Calculated properties

We ran PBEsol on HSE06 geometries on Ge on Si's site next to interstitial Si in diamond cubic Si (Fd-3m) (charge +1, spin 1/2, about Cs symmetry, nucleus: Si with 3 Si at 2.37 to 2.39 Å and 1 Ge at 2.42 Å, 2.8 Å from the atom with the most spin) (remark: this charge is never the stable one; the isotropic part lacks core polarization) and found that its isotropic hyperfine constant a(²⁹Si) is -88.8 MHz and its A_dip(²⁹Si) (A∥ = A_iso + 2A_dip) is 0.04 MHz. When an interstitial iron atom in α-quartz O₂Si (P3₂21) (charge +1, spin 3/2, about C2 symmetry, nucleus: Si with 4 O at 1.59 to 1.64 Å, 2.73 Å from the atom with the most spin) is calculated with r2SCAN on HSE06 geometries (remark: the isotropic part lacks core polarization), the isotropic hyperfine constant a(²⁹Si) is 2.36 MHz and the A_dip(²⁹Si) (A∥ = A_iso + 2A_dip) is -0.74 MHz. We ran DD-PBE0 on HSE06 geometries on a defect pair of a silicon vacancy defect and a fluorine-for-carbon substitution in 4H-CSi (P6₃mc) (4H polytype, charge +2, spin 3/2, on the hexagonal site of Si and the quasi-cubic site of C, about Cs symmetry, nucleus: Si with 4 C at 1.84 to 1.89 Å, 1.84 Å from the atom with the most spin) (remark: a state with opposed spins is lower; not HSE06's ground state; the isotropic part lacks core polarization) and found that its isotropic hyperfine constant a(²⁹Si) is 10.9 MHz and its A_dip(²⁹Si) (A∥ = A_iso + 2A_dip) is 0.24 MHz. We ran HSE06 hybrid DFT on a defect pair of an interstitial oxygen atom and an interstitial oxygen atom in β-N₄Si₃ (P6₃/m) (charge -1, spin 1/2, about C1 symmetry, nucleus: Si with 4 N at 1.72 to 1.74 Å, 2.61 Å from the atom with the most spin) (remark: the isotropic part lacks core polarization) and found that its isotropic hyperfine constant a(²⁹Si) is -54.6 MHz and its A_dip(²⁹Si) (A∥ = A_iso + 2A_dip) is -5.02 MHz. When a silicon vacancy defect in zinc-blende GeSi (F4̄3m) (an ordered alloy, charge -2, spin 1, about C3v symmetry, nucleus: Si with 4 Ge at 2.40 to 2.41 Å, 2.41 Å from the atom with the most spin, mean of 3 alike) is calculated with DD-PBE0 on HSE06 geometries (remark: the ground state is unsure; rough, as it's sensitive to the k-mesh; the isotropic part lacks core polarization), the isotropic hyperfine constant a(²⁹Si) is -4.09 MHz and the A_dip(²⁹Si) (A∥ = A_iso + 2A_dip) is -1.03 MHz. When an oxygen vacancy defect in sinoite (N₂OSi₂) (charge +1, spin 1/2, about Cs symmetry, nucleus: Si with 3 N at 1.69 to 1.70 Å, with the most spin, mean of 2 alike) is calculated with HSE06 hybrid DFT (remark: this charge is never the stable one; the isotropic part lacks core polarization), the isotropic hyperfine constant a(²⁹Si) is -168 MHz and the A_dip(²⁹Si) (A∥ = A_iso + 2A_dip) is -21.9 MHz. We ran HSE06 hybrid DFT on a defect pair of a silicon-for-indium substitution and a nitrogen-for-oxygen substitution in c-In₂O₃ (charge +3, spin 1/2, on the In site with 6 O at a mean 2.19 Å, about C1 symmetry, nucleus: Si with 4 O at 1.73 to 1.82 Å and 1 N at 1.79 Å, part of the defect, 1.79 Å from the atom with the most spin) (remark: the isotropic part lacks core polarization) and found that its isotropic hyperfine constant a(²⁹Si) is 33.3 MHz and its A_dip(²⁹Si) (A∥ = A_iso + 2A_dip) is -0.18 MHz.